First-principles data

| Crystal | Space group | Case | Functional | Result |
|---|---|---|---|---|
| tetragonal Ag2TbSi2 (1 0 0) surface | I4/mmm | slab thickness = 4.1 Å | HSE06 hybrid DFT | theoretical band-gap energy 0.0 eV |
| NiCu5 | P-3m1 | (11-20) surface, 5.0 Å film | MACE-MPA-0 (machine-learned potential) | surface energy 1.7 J/m^2 |